Calculations on O$_{6}$Sr$_{2}$TaZr (space group Fm$\bar{3}$m, no. 225) with DFT-r2SCAN yield a density of states within about 0.2 eV of the Fermi level of 0.197 states/eV per atom.
With DFT-PBEsol, we obtain for UCu2Ge2 (space group P4/nmm) a density of states within about 0.2 eV of the Fermi level of 1.589 states/eV per atom, a spin polarisation near the Fermi level of 80.55 % and a largest spin moment on one atom of 2.035 μB. When UCu2Ge2 (ThCr2Si2 type, I4/mmm) is measured, the ordered moment is 1.6 μB (for U).
Calculations on Au$_{2}$BiInPt (space group P3m1, no. 156) with DFT-PBEsol yield a density of states within about 0.2 eV of the Fermi level of 0.447 states/eV per atom.
Calculations on C$_{2}$Cr$_{4}$GaNi (space group P$\bar{6}$m2, no. 187) (+1.5% uniaxial deformation along [11$\bar{2}$0]) with DFT (LDA) yield a density of states within about 0.2 eV of the Fermi level of 1.001 states/eV per atom, an energy relative to the unstrained cell of 2.043 meV/atom and a uniaxial stress, positive in tension of 4.458 GPa.
With DFT (LDA), we obtain for CrIr7 (space group Fm-3m) (+1.5% biaxial strain in the (111) plane) a density of states within about 0.2 eV of the Fermi level of 0.908 states/eV per atom, a spin polarisation near the Fermi level of 11.46 % and a largest spin moment on one atom of 1.372 μB.
With DFT-r2SCAN, we obtain for eta2-AlCu a density of states within about 0.2 eV of the Fermi level of 0.197 states/eV per atom.
Calculations on CoSn$_{8}$ (space group P$\bar{6}$2m, no. 189) with r²SCAN+rVV10 (remark: doubtful) yield a density of states within about 0.2 eV of the Fermi level of 0.498 states/eV per atom.
With SOGGA, we obtain for Au$_{2}$CaSn$_{2}$Y (space group P$\bar{3}$m1, no. 164) a density of states within about 0.2 eV of the Fermi level of 0.473 states/eV per atom.
With MS0, we obtain for BaCrO$_{6}$SnSr (space group F$\bar{4}$3m, no. 216) (+1.5% (001) biaxial strain) a density of states within about 0.2 eV of the Fermi level of 0.363 states/eV per atom, a spin polarisation near the Fermi level of 99.99 % and a largest spin moment on one atom of 2.065 μB.
Calculations on Ir$_{3}$Sc$_{4}$ (space group R$\bar{3}$m, no. 166) with r²SCAN+D3(BJ)-ATM yield a density of states within about 0.2 eV of the Fermi level of 0.580 states/eV per atom.
Calculations on F$_{6}$MgV (space group R$\bar{3}$, no. 148) with DFT-PBEsol yield a density of states within about 0.2 eV of the Fermi level of 0.923 states/eV per atom, a spin polarisation near the Fermi level of 100 % and a largest spin moment on one atom of 0.964 μB.
Calculations on Zr3Ir (space group Pm-3n) with SOGGA yield a density of states within about 0.2 eV of the Fermi level of 1.225 states/eV per atom.
Calculations on CoMn$_{2}$Pt (space group I$\bar{4}$m2, no. 119) with DFT-HSE06 (remark: doubtful: the run may have ended in a false, metastable or unconverged electronic or spin state) yield a density of states within about 0.2 eV of the Fermi level of 0.556 states/eV per atom and a spin polarisation near the Fermi level of -62.00 %.
Calculations on CoNi3Si4 (space group R3) (+1% biaxial strain in the (11-20) plane) with DFT-PBEsol yield a density of states within about 0.2 eV of the Fermi level of 0.288 states/eV per atom, an energy relative to the unstrained cell of 2.216 meV/atom and a mean in-plane stress, positive in tension of 3.142 GPa.
Calculations on dihafnium nitride (space group I4$_{1}$/amd, no. 141) (+2.4% uniaxial deformation along [110]) with DFT-PBEsol yield a density of states within about 0.2 eV of the Fermi level of 0.429 states/eV per atom, an energy relative to the unstrained cell of 5.861 meV/atom and a uniaxial stress, positive in tension of 5.182 GPa.
With TASK, we obtain for Fe2Co3 (space group P3m1) (-1% uniaxial strain along [0001]) a density of states within about 0.2 eV of the Fermi level of 0.966 states/eV per atom, a spin polarisation near the Fermi level of -76.65 % and a largest spin moment on one atom of 2.802 μB.
With DFT-r2SCAN, we obtain for Al$_{2}$Ca$_{3}$Tl$_{4}$ (space group C2/m, no. 12) a density of states within about 0.2 eV of the Fermi level of 0.373 states/eV per atom.
With DFT-r2SCAN, we obtain for Ag$_{7}$Au (space group C2/m, no. 12) (fixed Ag$_{7}$Cu cell) a density of states within about 0.2 eV of the Fermi level of 0.227 states/eV per atom.
Calculations on VBBiO (space group P4/nmm) with MS2 yield a density of states within about 0.2 eV of the Fermi level of 0.303 states/eV per atom, a spin polarisation near the Fermi level of 3.52 % and a largest spin moment on one atom of 1.795 μB.
Calculations on Al$_{3}$Ni$_{2}$Pt (space group P3m1, no. 156) with DFT-r2SCAN yield a density of states within about 0.2 eV of the Fermi level of 0.462 states/eV per atom, a shear modulus (Hill average) of 67.49 GPa, a Young's modulus (Hill average) of 177.3 GPa, an elastic constant C11 of 238.1 GPa, an elastic constant C12 of 125.8 GPa and an elastic constant C13 of 90.21 GPa.
Calculations on Ge$_{2}$IrRhSr (space group I$\bar{4}$m2, no. 119) (+1% (110) biaxial strain) with N12 yield a density of states within about 0.2 eV of the Fermi level of 0.303 states/eV per atom, an energy relative to the unstrained cell of 2.258 meV/atom and a mean in-plane stress, positive in tension of 2.176 GPa.
Calculations on AlNdSi$_{2}$ (space group P$\bar{3}$m1, no. 164) (+1.6% (0001) biaxial strain) with HISS yield a density of states within about 0.2 eV of the Fermi level of 0.254 states/eV per atom, a spin polarisation near the Fermi level of 2.08 %, a largest spin moment on one atom of 3.043 μB, an energy relative to the unstrained cell of 5.348 meV/atom and a mean in-plane stress, positive in tension of 2.568 GPa.
With MGGAC, we obtain for V3W3RhGa (space group R3) a density of states within about 0.2 eV of the Fermi level of 1.214 states/eV per atom.
Calculations on Cd4HgO5 (space group C2/m) with OFR2 (remark: doubtful: the average over energy may be far from the value at the Fermi level itself, and can even change the other way) yield a density of states within about 0.2 eV of the Fermi level of 0.297 states/eV per atom.